## trigonal AsCr4Mo8S8Se15 [P3m1]
r2SCAN+rVV10 results
remark: doubtful: the moment doesn't fit the electron count, so bands are partly filled on this k-mesh
largest single-site spin moment (m_max): 2.397 μ_B